First-principles data

Task: estimate the TASK result for the ordered MgSe0.5Te0.5 (11-20) surface (#160) (10.9 Å film).
Answer: CBM depth below vacuum 2.18 eV